DFT results

| Crystal | Symmetry | Functional | Average volume per atom [A^3/atom] |
|---|---|---|---|
| tetragonal Ge2 O1 Se1 Zr2 | P4mm | r²SCAN | 17 |